Computed values

According to r2SCAN, Ba3InCl3F6 (space group No. 176) has a bulk modulus of 48 GPa.

At the r2SCAN+rVV10 level, C3H4CdIN3S (space group No. 14) shows a field gradient Vzz (Cd) of -7.17 ×10²¹ V/m², a field gradient's asymmetry (Cd) of 0.87, a field gradient Vzz (S) of 21.5 ×10²¹ V/m², a field gradient's asymmetry (S) of 0.71, a quadrupole coupling size (S) of 36.1 MHz and a highest NQR line (S) of 19.5 MHz.

At the r2SCAN level, ThMn4Al8 (space group No. 139) shows a states at Fermi level with spin-orbit coupling of 0.45 per eV per atom.

At the r2SCAN level, Sc2ZrS (space group No. 160) shows an electrons per atom (filled shells, Sc 3d) of 1.9, a band centre from the Fermi level (filled shells, Sc 3d) of -2.10 eV, an electrons per atom (filled shells, Zr 4d) of 3.1, a band centre from the Fermi level (filled shells, Zr 4d) of -1.11 eV, an electrons per atom (filled shells, S 3p) of 4.7 and a band centre from the Fermi level (filled shells, S 3p) of -5.29 eV.

According to r2SCAN shifted to the HSE06 gap, MgSn2F6 (space group No. 14) has a refractive index at 589 nm (along b) of 1.61, a refractive index at 589 nm (at 13° from c) of 1.63 and a refractive index at 589 nm (at 47° from a) of 1.63.

According to r2SCAN+rVV10, Rb2AuAs (space group No. 63) has an elastic constant (C44) of 17.8 GPa, an elastic constant (C55) of 5.6 GPa and an elastic constant (C66) of 4.4 GPa.

According to r2SCAN, ordered Sc3In1.5Al0.5 (space group No. 11) has a nearest neighbours (Sc–Al) of 2.87 Å, a nearest neighbours (Sc–In) of 2.95 Å and a nearest neighbours (Sc–Sc) of 3.11 Å.

According to HSE06, Na3MgRu2O6 (space group No. 2) has a calculated band gap of 1.38 eV.

At the r2SCAN + SOC level, Ba6Ti5OS15 (space group No. 20) shows a valence spin splitting of 0.00 meV, a valence spin splitting coefficient α of 0.09 eV Å and a conduction spin splitting of 0.00 meV.

At the r2SCAN level, La4IrAu (space group No. 11) shows a width of hyperbolic range of 0.00 eV and a mean interband ε2 from 800 to 2500 nm of 45.

At the HSE06 level, YScSe3 (space group No. 62) shows a calculated least direct gap of 2.37 eV and a calculated band gap with spin-orbit coupling of 2.07 eV.

At the HSE06 level, ordered Rb1.5Na0.5AuAs (space group No. 6) shows a calculated band gap of 1.34 eV.